| crystal | space group | case | functional | remark | result |
|---|---|---|---|---|---|
| methyl-terminated amorphous SiO₂ with residual OH (2.8 Si-CH₃ and 1.4 OH per nm²), a model of SiOCH | - | reaction O-H* + HfCpCl3 → O-Hf(C5H5)Cl2* + HCl (HfCpCl3 = trichloro(cyclopentadienyl)hafnium), 1.45 nm² slab cell, gas phase at 10 Pa | transition-state theory on optB88-vdW//r2SCAN+rVV10 | not checked against measurements; one patch of a glass that a learned potential made; the slab may have a lower form | Arrhenius activation energy for product desorption into the gas phase at 250 °C 0.31 eV; log10 of the rate coefficient for desorption of the gaseous product in s⁻¹ at 250 °C 11.9 |
| Si-Si cleavage by HF₂⁻(aq) in SiGe modeled as the Si(GeH₃)₂(OH)-SiH₃ cluster | - | 1 M etchant, 3 more waters treated explicitly, associative channel, distinct from the lowest-lying path found | ωB97M-V/SMD//B3LYP-D4 | this method missed its lab check | Δ‡G at 25 °C (greatest increase from the reactants or any preceding local minimum) 76.2 kJ mol⁻¹ |
| NbAl₃(2 1 1) surface | I4/mmm | outer planes as cut: Al/Nb/Al/Al at depths of 0.0/0.4/0.8/1.3 Å, axes: 3.8 × 3.8 × 8.6 Å | optB88-vdW//rev-vdW-DF2 | not checked against measurements | specific surface energy (at mid-range chemical potentials) 2.15 J/m2 |
| tetragonal HfO₂:Si,Ce (P42/nmc, 6.25% Si and 6.25% Ce relative to all cations) | - | zero external stress, random alloy modelled by one Hf₂₈Si₂Ce₂O₆₄ SQS | DFT (LDA) | not checked against measurements; the tetragonal cell is distorted, and is tetragonal only on average | shortest lattice parameter of the pseudocubic cell 5.002 Å; intermediate axis length of the pseudocubic unit cell 5.030 Å; long-axis lattice parameter of the pseudocubic cell 5.171 Å |
| surface reaction CHNC(CH₃)NC(ads) + O(ads) → CNC(CH₃)NC(ads) + OH(ads) on Ni(111) | - | - | rev-vdW-DF2 | - | C-H separation at the saddle point for the dissociating bond 1.38 Å; d(H–O) at the transition state for the incipient bond 1.41 Å; magnitude of the imaginary vibrational wavenumber at the saddle point, slab kept rigid 1351 cm-1; net charge on the adsorbate at the saddle point (Bader partitioning) -1.39 e; zero-point energy correction to the forward activation energy -0.18 eV |
| SiBrI(ads) → SiBr(ads) + I(ads) on TiSi(210) (Si termination, b < c < a setting) | - | - | harmonic transition-state theory on optB88-vdW//rev-vdW-DF2 | the same calculation in rev-vdW-DF2 missed its lab check on barriers | log10(k1/s⁻¹), forward step, T = 200 °C 11.6; log10(k1/s⁻¹), forward step, T = 300 °C 11.8; log10(k1/s⁻¹), forward step, T = 400 °C 11.9; log10 of the backward rate constant in site⁻¹ s⁻¹ at 300 °C and unit coverages 12.7 |
| low-density a-InGaZnO₄ model with ρ = 5.24 g·cm⁻³ | - | Zn atom (bonded to 4 O; to 5 O without the defect; 2.38 Å from the defect) at an O vacancy (charge +2; the missing O was bonded to 1 In, 1 Ga and 2 Zn; nearest metals In at 2.3 Å, Zn at 2.4 Å, Zn at 2.5 Å, Ga at 2.8 Å and Zn at 3.4 Å) | HSE06 on r2SCAN geometries | such values missed their lab check; a learned potential made the glass | ⁶⁷Zn quadrupolar coupling constant C_Q 10.9 MHz |
| the gas-phase reaction Ga(Me-amd) + H2O → Ga(OH) + HMe-amd | - | Me-amd: N,N'-dimethylacetamidinato | transition-state theory on r2SCAN-D4//PBE0-D3(BJ) | not checked against measurements; the saddle lies below the separated products; the reactants first form a complex; the barrier from the reactants' complex may be much higher | lg(k′/s⁻¹) at 200 °C and 100 Pa coreactant partial pressure, pseudo-first-order 4.6; lg(k′/s⁻¹) at 300 °C and 100 Pa coreactant partial pressure, pseudo-first-order 4.1; lg(k′/s⁻¹) at 400 °C and 100 Pa coreactant partial pressure, pseudo-first-order 3.8 |